calcium magnesium oxide (CaMgO₂) [P4̄m2, no. 115] by GW (G₀W₀@r2SCAN) -> computed band-gap energy 5.3 eV
Al₂SnTe [I4̄2d, no. 122] by HSE06+D3 -> computed band-gap energy 1.6 eV